First-principles data

gaseous MoCl6 (name: molybdenum hexachloride) was studied in G0W0@ωB97X-D3(BJ)//ωB97X-D3(BJ) (remark: not checked against measurements), where its binding energy of occupied level 1 (counted from the highest, with levels of like energy grouped) equals 11.1 eV, its binding energy of occupied level 2 (counted from the highest, with levels of like energy grouped) equals 11.8 eV, its binding energy of occupied level 3 (counted from the highest, with levels of like energy grouped) equals 13.4 eV, its binding energy of occupied level 4 (counted from the highest, with levels of like energy grouped) equals 14.4 eV, its binding energy of occupied level 5 (counted from the highest, with levels of like energy grouped) equals 14.8 eV and its binding energy of occupied level 6 (counted from the highest, with levels of like energy grouped) equals 15.2 eV.

Within PBEsol on HSE06 geometries, the Hg_Si defect in 4H-SiC (P6₃mc, no. 186) (4H polytype, charge +1, spin 3/2, on the hexagonal site of Si, about C3v symmetry, nucleus: Si with 4 C at 1.88 to 1.89 Å, 3.36 Å from the atom with the most spin, mean of 3 alike) (remark: the isotropic part lacks core polarization) is found to have an isotropic ²⁹Si hyperfine coupling a of 1.39 MHz and an axial ²⁹Si hyperfine coupling b (A∥ = a + 2b) of -0.09 MHz.

Within rev-vdW-DF2, an ordered monolayer of the carboxylic acid C7HF5O2 (R-COOH → RCOO* + H*, R = pentafluorophenyl, H* on a surface anion) on clean wurtzite ZnO(101̄0) slab (Γ = 2.98 molecules nm⁻², 1/cell) (remark: this kind of calculation missed its lab check; such changes were mostly too negative) is found to have a change in work function on coating (the step in the vacuum level, with no band bending) of 0.06 eV.

The N_O defect in θ-Al₂O₃ (C2/m, no. 12) (O site, CN = 3 (Al), d_avg = 1.83 Å, M = 1 μB (q = +2), 0 μB (q = +1), metastable at q = +1) was studied in HISS (remark: this method missed its lab check), where its transition level above valence band (+2/+1) equals 2.38 eV and its transition level below conduction band (+2/+1) equals 5.46 eV.